Simulation summary

At the LDA level, YAlO3 in R32 shows an electron effective mass of 0.49 m_0.
According to rev-vdW-DF2, SnCdO2 in P4mm has an electron effective mass of 0.38 m_0.
At the PBE+D3(BJ) level, MoSeTe in P-6m2 (remark: doubtful) shows an electron effective mass of 0.73 m_0.
At the PBEsol level, Sc3Ge2N3O4 in I-4m2 (in the Sc3Si2N3O4 lattice) shows an electron effective mass of 0.72 m_0.
According to PBEsol, ruthenium(IV) sulfide in Pa-3 (in the FeS2 lattice) has an electron effective mass of 0.30 m_0.
At the LDA level, ilmenite potassium metaantimonate shows an electron effective mass of 0.43 m_0.
According to PBEsol, BiLiCs2Cl6 in Fm-3m has an electron effective mass of 0.69 m_0.
According to PBEsol, AlInCdO4 in R3m (biaxially strained by +1.5% in the (0001) plane) has an electron effective mass of 0.21 m_0.
At the RPBE level, ordered MgSe0.25Te0.75 in P3m1 shows an electron effective mass of 0.20 m_0.
At the r2SCAN level, Sr3Hf2SnO9 in P4/mmm (at 5 GPa) shows an electron effective mass of 0.45 m_0.
At the LDA level, TiSi5N8 in I-4 (remark: doubtful) shows an electron effective mass of 3.22 m_0.
At the r2SCAN level, Sn5CdS6 in Pm (ε_biax = +1.5% in the (010) plane, all other strains zero) shows an electron effective mass of 0.33 m_0.
According to PBEsol, FeLa2LiO6 in R-3 (biaxially strained by +1.2% in the (0001) plane) has an electron effective mass of 1.13 m_0.
At the PBEsol level, indium monoiodide in Cmcm (under uniaxial strain of -0.8% in the [010] direction) shows an electron effective mass of 0.18 m_0.
According to PBE, Pb2MgSSe2 in P-3m1 (remark: doubtful) has an electron effective mass of 0.26 m_0.
At the PBE level, ordered Hf0.5Zr0.5SiO4 in I-4m2 (ε_biax = -4.5% in the (110) plane, all other strains zero) shows an electron effective mass of 1.48 m_0.